With RPBE+D3, we obtain for CsKBa₄As₂Br₄ [Imm2] (remark: doubtful: it includes the strain energy of another functional's geometry) an energy of mixing from CsBa2AsBr2 and KBa2AsBr2 in the P-6m2 structure of 2.473 meV/atom.